At the HSE06 level, InAsS4 (I-4) shows a calculated direct band gap of 3.37 eV and a calculated energy gap including spin-orbit interaction of 3.04 eV. According to HSE06, orthorhombic Ag2GeTeS2 (Cmc2_1) has a calculated direct band gap of 1.43 eV. At the HSE06 level, triclinic BeLiBO3 (P-1) shows a calculated direct band gap of 8.35 eV. According to r²SCAN+U, monoclinic V3Sr2O9 (Cc) has a calculated direct band gap of 1.59 eV. At the r2SCAN level, trigonal GdLi3Sb2 (P-3m1) shows a calculated direct band gap of 0.54 eV and a calculated energy gap including spin-orbit interaction of 0.06 eV. According to r²SCANh, orthorhombic Cd2MgS3 (Cmc2_1) has a calculated direct band gap of 3.01 eV, a calculated energy gap including spin-orbit interaction of 2.99 eV, a volumetric mass density of 3.93 g/cc and an E_compound − E_competing phases of 8 meV per atom. According to r²SCANh, triclinic Ba2TeO5 (P-1) (no spin) has a calculated direct band gap of 4.32 eV and a volumetric mass density of 6.37 g/cc. According to HSE06, monoclinic SnGe4O9 (C2) has a calculated direct band gap of 4.80 eV, a calculated energy gap including spin-orbit interaction of 4.69 eV, a volumetric mass density of 5.10 g/cc and an E_compound − E_competing phases of 56 meV per atom. According to HSE06, tetragonal Al2SrTe4 (P4/nbm) has a calculated direct band gap of 2.20 eV and a calculated energy gap including spin-orbit interaction of 1.97 eV. At the HSE06 level, tetragonal BeZnTe2 (I-42d) shows a calculated direct band gap of 2.83 eV. According to HSE06, orthorhombic CaRaO2 (Pnma) has a calculated direct band gap of 4.07 eV and a calculated energy gap including spin-orbit interaction of 4.01 eV. According to HSE06, Tm3Al5O12 (Ia-3d) (remark: 4f levels left out) has a calculated direct band gap of 6.57 eV. According to HSE06, hexagonal BaGeTeO6 (P-6c2) has a calculated direct band gap of 5.38 eV, a calculated energy gap including spin-orbit interaction of 5.05 eV, a volumetric mass density of 5.48 g/cc and an E_compound − E_competing phases of -63 meV per atom. At the HSE06 level, orthorhombic VCu2CsSe4 (Ama2) shows a calculated direct band gap of 1.97 eV. According to HSE06, tetragonal CdHgMg2S4 (I-42m) has a calculated direct band gap of 2.59 eV, a volumetric mass density of 4.21 g/cc and an E_compound − E_competing phases of 14 meV per atom. At the HSE06 level, Ag2CdGeTe3Se (P1) shows a calculated direct band gap of 0.92 eV.